DFT results

* Sb transport along the (11-21)/[1-100] symmetric tilt grain boundary in hexagonal close-packed Ru: DFT (PBEsol) (remark: the same calculation in r2SCAN missed its lab check) segregation energy from its most stable site in bulk Ru (negative if bound) -0.59 eV